First-principles data

At the optPBE-vdW level, Mg2SrF6 [P-31m, #162] shows a calculated max. energy gap near EF of 7.051 eV and a calculated HOMO-LUMO gap of 7.051 eV.
At the PBEsol level, RuAgCsBr3Cl3 [P1, #1] shows a magnetization M of 0.22 μB/atom.
According to optB86b-vdW, Ag substituting for Ir (site 3 of 3) in W2Ru3Ir3 [Pm] (1 in 12) has an average DOS within approximately ±0.4 eV of the Fermi level of 0.560 states/eV per atom.
According to SOGGA, a neutral Sb-on-Br antisite in CsSrSbBr6 [P312] (27-atom cell) has a total magnetization of the cell of 1.999 μB and a max. atomic spin moment ms of 0.667 μB.
According to r2SCAN, NbTi5C6 [C2/m] has an atomic volume of 10.3 Å³/atom.
At the PBEsol+D3(BJ) level, a neutral H interstitial in BPSe4 [I-4] (30-atom cell, from the pure elements) (remark: doubtful: it includes the strain energy of another functional's geometry) shows a formation energy E_f of 0.77 eV.
According to GAM, Se incorporated on the Te sublattice (Se_Te) (7-fold site) in Au2CuTe4 [C2/m, #12] (1-in-16 replacement) has an average DOS within approximately ±0.4 eV of the Fermi level of 0.493 states/eV per atom.
According to r2SCAN+D3(BJ), I incorporated on the S sublattice (I_S) (site 6 of 7) in ordered WS1.75Te0.25 [Pm, #6] (1-in-28 replacement) has a calculated max. energy gap near EF of 0.762 eV and a calculated HOMO-LUMO gap of 0.000 eV.